First-principles data

## orthorhombic Ba1 In4 Ir1 [Pmma, #51]
r2SCAN results
electrons per atom (filled shells, Ba 5p): 5.9
band centre from the Fermi level (filled shells, Ba 5p): -13.71 eV
electrons per atom (filled shells, Ir 5d): 8.2
band centre from the Fermi level (filled shells, Ir 5d): -2.45 eV
electrons per atom (filled shells, In 5s): 1.2
band centre from the Fermi level (filled shells, In 5s): -5.41 eV